Simulation summary

1. InMnF4 (P-1): r2SCAN+U electric field gradient V_zz at In -16.6 ×10²¹ V/m², η_Q(In) 0.34, absolute value of the nuclear quadrupole coupling constant of indium 309 MHz, highest zero-field quadrupole resonance frequency of the In nuclei 51.0 MHz
2. GaY8Ge5 (I-4): r²SCAN electric field gradient V_zz at Ga 2.31 ×10²¹ V/m², η_Q(Ga) 0.00, absolute value of the nuclear quadrupole coupling constant of gallium 9.55 MHz, highest zero-field quadrupole resonance frequency of the Ga nuclei 4.77 MHz
3. Nb3Sb (Pm-3n): r²SCAN electric field gradient V_zz at Nb 1.91 ×10²¹ V/m², η_Q(Nb) 0.00, absolute value of the nuclear quadrupole coupling constant of niobium 14.8 MHz, highest zero-field quadrupole resonance frequency of the Nb nuclei 2.46 MHz, electric field gradient V_zz at Sb 0.00 ×10²¹ V/m²
4. NiIr2Zn4 (I4/mmm): r²SCAN electric field gradient V_zz at Ni -2.06 ×10²¹ V/m², η_Q(Ni) 0.00, absolute value of the nuclear quadrupole coupling constant of nickel 8.08 MHz, highest zero-field quadrupole resonance frequency of the Ni nuclei 4.04 MHz, electric field gradient V_zz at Zn 9.33 ×10²¹ V/m², η_Q(Zn) 0.46
5. TaBaAsO6 (P312): r²SCAN electric field gradient V_zz at Ba -11.2 ×10²¹ V/m², η_Q(Ba) 0.00, absolute value of the nuclear quadrupole coupling constant of barium 63.7 MHz, highest zero-field quadrupole resonance frequency of the Ba nuclei 31.8 MHz, electric field gradient V_zz at Ta 14.9 ×10²¹ V/m², η_Q(Ta) 0.00
6. Cu4NaS4 (P-3m1): r²SCAN electric field gradient V_zz at Na -0.32 ×10²¹ V/m², η_Q(Na) 0.00, absolute value of the nuclear quadrupole coupling constant of sodium 0.807 MHz, highest zero-field quadrupole resonance frequency of the Na nuclei 0.403 MHz
7. BiTiZr (I4/mmm): r²SCAN electric field gradient V_zz at Zr -7.02 ×10²¹ V/m², η_Q(Zr) 0.18, absolute value of the nuclear quadrupole coupling constant of zirconium 29.9 MHz, highest zero-field quadrupole resonance frequency of the Zr nuclei 8.91 MHz, electric field gradient V_zz at Ti -3.73 ×10²¹ V/m², η_Q(Ti) 0.13
8. La8SiBi3Te4 (R-3m): r2SCAN+rVV10 electric field gradient V_zz at Si 0.33 ×10²¹ V/m², η_Q(Si) 0.00, electric field gradient V_zz at Bi 4.27 ×10²¹ V/m², η_Q(Bi) 0.45, absolute value of the nuclear quadrupole coupling constant of bismuth 43.6 MHz, highest zero-field quadrupole resonance frequency of the Bi nuclei 7.14 MHz
9. AlInAg2 (P4/mmm): r²SCAN electric field gradient V_zz at Ag 1.76 ×10²¹ V/m², η_Q(Ag) 0.00, electric field gradient V_zz at In 5.13 ×10²¹ V/m², η_Q(In) 0.00, absolute value of the nuclear quadrupole coupling constant of indium 95.7 MHz, highest zero-field quadrupole resonance frequency of the In nuclei 15.9 MHz
10. Sn3Ni4Sr2Ge (P-4m2): r²SCAN electric field gradient V_zz at Sr 0.87 ×10²¹ V/m², η_Q(Sr) 0.48, absolute value of the nuclear quadrupole coupling constant of strontium 6.42 MHz, highest zero-field quadrupole resonance frequency of the Sr nuclei 1.05 MHz, electric field gradient V_zz at Ge -8.23 ×10²¹ V/m², η_Q(Ge) 0.00
11. TiLaTlS4 (P21/m): r2SCAN+rVV10 electric field gradient V_zz at Ti -3.69 ×10²¹ V/m², η_Q(Ti) 0.10, absolute value of the nuclear quadrupole coupling constant of titanium 22.0 MHz, highest zero-field quadrupole resonance frequency of the Ti nuclei 4.71 MHz
12. N2BrCl (C2/c): r2SCAN+rVV10 electric field gradient V_zz at N -11.4 ×10²¹ V/m², η_Q(N) 0.00, absolute value of the nuclear quadrupole coupling constant of nitrogen 5.65 MHz, highest zero-field quadrupole resonance frequency of the N nuclei 4.25 MHz, electric field gradient V_zz at Br 129 ×10²¹ V/m², η_Q(Br) 0.05
13. MnCuAl2 (P4/mmm): r²SCAN electric field gradient V_zz at Mn -0.35 ×10²¹ V/m², η_Q(Mn) 0.00, absolute value of the nuclear quadrupole coupling constant of manganese 2.76 MHz, highest zero-field quadrupole resonance frequency of the Mn nuclei 0.829 MHz, electric field gradient V_zz at Cu 3.16 ×10²¹ V/m², η_Q(Cu) 0.00
14. MgAgF4 (P21/c): r²SCAN electric field gradient V_zz at Ag 15.9 ×10²¹ V/m², η_Q(Ag) 0.89, electric field gradient V_zz at Mg -0.60 ×10²¹ V/m², η_Q(Mg) 0.37, absolute value of the nuclear quadrupole coupling constant of magnesium 2.89 MHz, highest zero-field quadrupole resonance frequency of the Mg nuclei 0.845 MHz
15. AgLa5Si3 (P-62m): r²SCAN electric field gradient V_zz at Ag -2.19 ×10²¹ V/m², η_Q(Ag) 0.00
16. HfRbCsF6 (P-31c): r²SCAN electric field gradient V_zz at F 2.65 ×10²¹ V/m², η_Q(F) 0.09